SrCaSTe (space group R3m), (11-20) surface, 4.4 Å film by PW91 => electron affinity 1.64 eV
delta-molybdenum mononitride (space group P6₃mc, no. 186), neutral V_N center (site 1 of 2), 32-atom cell, N-rich by PBEsol => formation energy 1.91 eV
monoclinic ordered MoTe₀.₇₅S₁.₂₅ (space group Cm, no. 8) by LDA (remark: doubtful: it includes the strain energy of another functional's geometry) => formation energy -0.78 eV per atom
Na6AsPS4Se4 (space group P1) by revTPSS (remark: doubtful: it includes the strain energy of another functional's geometry) => energy of mixing from Na3PS2Se2 and Na3AsS2Se2 in the P21 structure 1.033 meV/atom
rhombohedral ordered Sn₀.₂Si₀.₈C (space group R3m, no. 160), N_C center (site 3 of 5), 20% N by PBE (remark: doubtful) => net spin moment of the cell 0.230 μB, largest spin moment on one atom 0.046 μB
molybdenum (Mo), slab model of the (110) surface, about 9 Å thick, with Fe for the outermost Mo by PBE => work function 4.31 eV
trigonal Al₃P₂As (space group P3m1, no. 156) by PBE => lattice constant a 3.947 Å, lattice constant c 9.661 Å
orthorhombic molybdenum diphosphide (MoP₂) (space group Cmc2₁, no. 36) by r2SCAN => formation energy -0.56 eV per atom
monoclinic CrFe₄ (space group C2/m, no. 12) by PBEsol => calculated band gap 0.00 eV
InAl3N4 (space group Cm), (010) surface, 8.0 Å film by HSE06@PBE => calculated band gap 2.82 eV
tetragonal ordered Hf₀.₅Zr₀.₅N (space group P4/mmm, no. 123) by PBE => density of states within about 0.2 eV of the Fermi level 0.311 states/eV per atom, mean Fermi velocity 10.17 10⁵ m/s
GeSe2 (space group I-42d), neutral O interstitial, 24-atom cell, Se-rich by SevenNet-0+D3(BJ) (machine-learned potential) (remark: doubtful: it relaxed to a cell whose proportions differ from the given one's by over 8%) => formation energy -0.66 eV
ordered AlTe₀.₅Se₀.₅, two-dimensional (2D) nanosheet by HSE06 (remark: doubtful) => electron affinity 3.38 eV
Nb5Si3 (space group P63/mcm), neutral Si vacancy, 32-atom cell, Nb-rich by PET-OMAD-S (machine-learned potential) => formation energy 2.22 eV
stannite copper manganese tin sulfide (space group I-42m, no. 121), Mg_Cu center, 25% Mg by HSEsol => net spin moment of the cell 9.12 μB, largest spin moment on one atom 4.353 μB
4H-silicon carbide, (10-10) surface, 5.3 Å film, hydrogen-capped by PBE => electron affinity 1.85 eV
tetragonal Sr₂ZrTiO₆ (space group I4/m, no. 87), Ta_Zr center, 1 in 4 by optB88-vdW => calculated widest gap near the Fermi level 2.736 eV, calculated gap between filled and empty levels 0.000 eV
InS (space group Pnnm), Cd substituting for In, 1 in 16 by AM05 (remark: doubtful: it includes the strain energy of another functional's geometry) => substitution energy 1.09 eV
hexagonal tantalum carbide (TaC) (space group P6₃mc, no. 186), (10-10) surface, 5.9 Å film by PBEsol (remark: doubtful) => density of states within about 0.2 eV of the Fermi level 0.509 states/eV per atom
hexagonal K₂NaSb (space group P6₃mc, no. 186) by MS2 (remark: doubtful: the cell and its end members may not have kept one structure) => energy of mixing from Na3Sb and K3Sb in the P63/mmc structure 42.01 meV/atom
rhombohedral Ge₅Si₇ (space group R3, no. 146), Sb_Ge center (site 5 of 5), 1 in 10 by AM05 => substitution energy 0.92 eV
Zn3SSe2 (space group Cmc21), (100) surface, 17.6 Å film by revPBE (remark: doubtful: it includes the strain energy of another functional's geometry) => surface energy 0.25 J/m²
tetragonal TiMoN (space group I-4m2, no. 119), (100) surface, 6.4 Å film by r2SCAN (remark: doubtful: it includes the strain energy of another functional's geometry) => surface energy 2.00 J/m²
orthorhombic YScIn₄Al₂N₈ (space group Fmm2, no. 42) by PBE => formation energy -0.43 eV per atom